DFT results

low-density a-InGaZnO$_4$ model with ρ = 4.75 g·cm⁻³, Zn atom (bonded to 4 O; 1.94 Å from the defect) at an O vacancy (charge +2; the missing O was bonded to 1 In, 1 Ga and 1 Zn; nearest metals Zn at 1.9 Å, In at 2.2 Å, Ga at 2.5 Å, Ga at 3.2 Å and Ga at 3.3 Å) by LAK on r2SCAN geometries (remark: such values missed their lab check; a learned potential made the glass) → nuclear quadrupole coupling constant C_Q of ⁶⁷Zn 23.5 MHz
amorphous In-Zn oxide (In:Zn = 1:3), Zn atom (bonded to 4 O at 1.90 to 2.04 Å), defect-free, quenched sample 1 by HSE06 on r2SCAN geometries (remark: such values missed their lab check; a learned potential made the glass) → nuclear quadrupole coupling constant C_Q of ⁶⁷Zn -26.0 MHz
amorphous In-Ga-Zn oxide (In:Ga:Zn = 5:1:6), Zn atom (neighbours O at 1.94, 1.95, 1.97 and 2.00 Å; nearest metal Zn at 2.85 Å; 3.74 Å from the defect) at interstitial H (charge +1; as a hydroxyl; nearest metals Zn at 2.5 Å, Zn at 2.6 Å, In at 2.7 Å, In at 3.0 Å and Zn at 3.3 Å) by DFT (r2SCAN) (remark: such values missed their lab check; a learned potential made the glass) → nuclear quadrupole coupling constant C_Q of ⁶⁷Zn 16.7 MHz, η$_Q$ 0.38
amorphous InZnO_x (In/Zn = 1/1), Zn atom (bonded to 4 O; 3.22 Å from the defect) at an O vacancy holding two H (charge 0; as two H on metals; the missing O was bonded to 3 In and 1 Zn; nearest metals Zn at 1.9 Å, In at 2.1 Å, In at 2.2 Å, In at 2.7 Å and Zn at 3.2 Å) by DFT (r2SCAN) (remark: such values missed their lab check; a learned potential made the glass) → nuclear quadrupole coupling constant C_Q of ⁶⁷Zn 27.2 MHz, η$_Q$ 0.32
amorphous Ga-Zn oxide (Ga:Zn = 1:1), Zn atom (bonded to 4 O at 1.87 to 2.10 Å), defect-free, quenched sample 2 by HSE06 on r2SCAN geometries (remark: such values missed their lab check; a learned potential made the glass) → nuclear quadrupole coupling constant C_Q of ⁶⁷Zn -32.2 MHz
In-Ga-Zn oxide (amorphous, 5:1:3 metal atomic ratio), Zn atom (bonded to 4 O; 3.85 Å from the defect) at interstitial H (charge -1; as a hydroxyl; nearest metals In at 2.5 Å, In at 2.6 Å, In at 2.6 Å, In at 2.7 Å and Zn at 3.4 Å) by LAK on r2SCAN geometries (remark: such values missed their lab check; a learned potential made the glass; it may ionize in a larger cell; metals trap two of the electrons, and in HSE06 such forms are almost never as stable as charge +1; includes a lasting rearrangement of the glass) → nuclear quadrupole coupling constant C_Q of ⁶⁷Zn -21.9 MHz
In-Ga-Zn oxide (amorphous, 1:1:2 metal atomic ratio), Zn atom (bonded to 4 O; 3.79 Å from the defect) at an O vacancy (charge +2; the missing O was bonded to 1 In and 2 Ga; nearest metals In at 2.2 Å, Ga at 3.0 Å, Ga at 3.0 Å, Zn at 3.1 Å and Ga at 3.4 Å) by HSE06 on r2SCAN geometries (remark: such values missed their lab check; a learned potential made the glass) → nuclear quadrupole coupling constant C_Q of ⁶⁷Zn -26.3 MHz
amorphous GaZnO_x (Ga/Zn = 1/5), Zn atom (bonded to 4 O; 3.39 Å from the defect) at interstitial H (charge -1; as a hydroxyl; nearest metals Zn at 2.5 Å, Zn at 2.5 Å, Zn at 2.6 Å, Zn at 2.6 Å and Zn at 3.1 Å) by DFT (r2SCAN) (remark: such values missed their lab check; a learned potential made the glass; metals trap two of the electrons, and in HSE06 such forms are almost never as stable as charge +1; includes a lasting rearrangement of the glass) → nuclear quadrupole coupling constant C_Q of ⁶⁷Zn 19.6 MHz, η$_Q$ 0.75
In-Ga-Zn oxide (amorphous, 1:3:6 metal atomic ratio), Zn atom (bonded to 4 O; 3.76 Å from the defect) at an O vacancy holding one H (charge +1; as H on metal; the missing O was bonded to 1 In, 1 Ga and 2 Zn; nearest metals Ga at 1.9 Å, Zn at 2.0 Å, Zn at 2.4 Å, In at 2.8 Å and Zn at 3.6 Å) by LAK on r2SCAN geometries (remark: such values missed their lab check; a learned potential made the glass) → nuclear quadrupole coupling constant C_Q of ⁶⁷Zn 18.2 MHz